Compound  Symmetry  Case  Theory  Remark  Result
Zn6AuPd2  P-62m, no. 189  -  vdW-DF3-opt2  -  near-Fermi-level density of states (DOS, window half-width ≈ 0.2 eV) 0.305 states/eV per atom
NiNb2Si2  Immm, no. 71  -  r2SCAN meta-GGA  -  near-Fermi-level density of states (DOS, window half-width ≈ 0.2 eV) 0.263 states/eV per atom; intraband plasma frequency ωp (isotropic average) 2.672 eV; bulk resistivity × MFP, directional mean 29.37 10⁻¹⁶ Ω m²
Cd3Pt  P4/mmm, no. 123  -  HSE12s  -  near-Fermi-level density of states (DOS, window half-width ≈ 0.2 eV) 0.271 states/eV per atom
ErGeS  P4/nmm  -  HSE06 hybrid DFT  -  near-Fermi-level density of states (DOS, window half-width ≈ 0.2 eV) 0.265 states/eV per atom; spin polarization ratio near the Fermi energy -0.66 %; maximum local spin moment 3.000 Bohr magnetons
InLa7  Fm-3m, no. 225  -  WC  -  near-Fermi-level density of states (DOS, window half-width ≈ 0.2 eV) 1.410 states/eV per atom
hcp elemental iron  -  +1.5% biaxial strain in the (11-20) plane  DFT-LDA  -  near-Fermi-level density of states (DOS, window half-width ≈ 0.2 eV) 1.178 states/eV per atom; avg. Fermi velocity vF 3.840 10⁵ m/s; strain energy 9.640 meV per atom; average in-plane stress (σxx + σyy)/2 (tensile > 0) 10.56 GPa
ZnZr2Si  P4/mmm, no. 123  -  DFT-LDA  -  near-Fermi-level density of states (DOS, window half-width ≈ 0.2 eV) 0.799 states/eV per atom; avg. Fermi velocity vF 4.005 10⁵ m/s
AuMg2Eu  Cmcm, no. 63  -  GGA-PBEsol  doubtful  near-Fermi-level density of states (DOS, window half-width ≈ 0.2 eV) 1.156 states/eV per atom